Computed values

According to transition-state theory on r2SCAN-D4//PBE0-D3(BJ), the gas-phase reaction Ga(iPr-amd)3 + H2O → Ga(OH)(iPr-amd)2 + HiPr-amd (iPr-amd: N,N'-diisopropylacetamidinato) (remark: not checked against measurements; the barrier from the reactants' complex may be much higher) has a log10 of the rate per molecule in s⁻¹ under 100 Pa of the co-reactant (200 °C) of -1.8, a log10 of the rate per molecule in s⁻¹ under 100 Pa of the co-reactant (300 °C) of -1.2 and a log10 of the rate per molecule in s⁻¹ under 100 Pa of the co-reactant (400 °C) of -0.7.

At the transition-state theory on CCSD(T)//ωB97M-V level, the gas-phase reaction Ir(MeCp)(cod) + NH3 → Ir(NH2)(cod) + MeCpH (cod: 1,5-cyclooctadiene) (remark: not checked against measurements; the saddle lies below the separated products; a species has a lower, rearranged form; the barrier from the reactants' complex may be much higher) shows a log10 of the rate per molecule in s⁻¹ under 100 Pa of the co-reactant (200 °C) of -15.9, a log10 of the rate per molecule in s⁻¹ under 100 Pa of the co-reactant (300 °C) of -11.5 and a log10 of the rate per molecule in s⁻¹ under 100 Pa of the co-reactant (400 °C) of -9.3.

According to transition-state theory on r2SCAN-D4//PBE0-D3(BJ), the gas-phase reaction ReF6 + H2O → ReF5(OH) + HF (remark: not checked against measurements; spin-orbit coupling is treated only roughly; the barrier from the reactants' complex may be much higher) has a log10 of the rate per molecule in s⁻¹ under 100 Pa of the co-reactant (200 °C) of -4.0, a log10 of the rate per molecule in s⁻¹ under 100 Pa of the co-reactant (300 °C) of -2.9 and a log10 of the rate per molecule in s⁻¹ under 100 Pa of the co-reactant (400 °C) of -2.1.

At the transition-state theory on r2SCAN-D4//PBE0-D3(BJ) level, the gas-phase reaction AsEt3 + H2O → AsEt2(OH) + C2H6 (remark: not checked against measurements; the barrier from the reactants' complex may be much higher) shows a log10 of the rate per molecule in s⁻¹ under 100 Pa of the co-reactant (200 °C) of -23.4, a log10 of the rate per molecule in s⁻¹ under 100 Pa of the co-reactant (300 °C) of -18.8 and a log10 of the rate per molecule in s⁻¹ under 100 Pa of the co-reactant (400 °C) of -15.5.

At the transition-state theory on r2SCAN-D4//PBE0-D3(BJ) level, the gas-phase reaction Te(NMe2)2 + NH3 → Te(NH2)(NMe2) + HNMe2 (remark: not checked against measurements; the barrier from the reactants' complex may be much higher) shows a log10 of the rate per molecule in s⁻¹ under 100 Pa of the co-reactant (200 °C) of -4.1, a log10 of the rate per molecule in s⁻¹ under 100 Pa of the co-reactant (300 °C) of -2.9 and a log10 of the rate per molecule in s⁻¹ under 100 Pa of the co-reactant (400 °C) of -2.1.

According to transition-state theory on r2SCAN-D4//PBE0-D3(BJ), the gas-phase reaction BCl3 + NH3 → BCl2(NH2) + HCl (remark: not checked against measurements; the barrier from the reactants' complex may be much higher) has a log10 of the rate per molecule in s⁻¹ under 100 Pa of the co-reactant (200 °C) of 2.1, a log10 of the rate per molecule in s⁻¹ under 100 Pa of the co-reactant (300 °C) of 2.2 and a log10 of the rate per molecule in s⁻¹ under 100 Pa of the co-reactant (400 °C) of 2.4.

According to transition-state theory on r2SCAN-D4//PBE0-D3(BJ), the gas-phase reaction Rh(thd)3 + H2 → RhH(thd)2 + Hthd (thd: 2,2,6,6-tetramethyl-3,5-heptanedionato) (remark: not checked against measurements; oxidative addition wasn't searched) has a log10 of the rate per molecule in s⁻¹ under 100 Pa of the co-reactant (200 °C) of -12.8, a log10 of the rate per molecule in s⁻¹ under 100 Pa of the co-reactant (300 °C) of -9.7 and a log10 of the rate per molecule in s⁻¹ under 100 Pa of the co-reactant (400 °C) of -7.5.

According to transition-state theory on PBE0-D3(BJ), the gas-phase reaction VOCl3 + H2O → VOCl2(OH) + HCl (remark: not checked against measurements; the barrier from the reactants' complex may be much higher) has a log10 of the rate per molecule in s⁻¹ under 100 Pa of the co-reactant (200 °C) of -3.3, a log10 of the rate per molecule in s⁻¹ under 100 Pa of the co-reactant (300 °C) of -2.2 and a log10 of the rate per molecule in s⁻¹ under 100 Pa of the co-reactant (400 °C) of -1.4.